Calculated properties

With HSE06 ΔSCF on r2SCAN+rVV10 geometries, we obtain for a Cl atom (bonded to Zr; one of 3 alike) of intact adsorbed ZrCl4 on monoclinic HfO$_{2}$ ($\bar{1}$11) surface after fluorination (18.3 × 10¹⁴ F atoms/cm²) (surface coverage 0.76 nm⁻²) (remark: its lab check passed, but had no case like this; the surface is metastable, as it has a lower form; partly dissociated, with a bond stretched by over 18%) a Cl 2p3/2 BE (vs. E$_{vac}$ of the adsorbate-free surface, one-point calibration to experiment) of 204.70 eV.